Calculations on SiH4 adsorbed on amorphous Al2O3 with 7.2 OH per nm² (1.11 nm² cell, gas at 10 Pa) with transition-state theory on HSE06-D3(BJ)//r2SCAN+rVV10 (remark: not checked against measurements; includes a surface proton's move; one patch of a glass that a learned potential made; the slab has a lower form) yield a log10 θeq of the intact molecule at 250 °C, neglecting reactions of -6.2.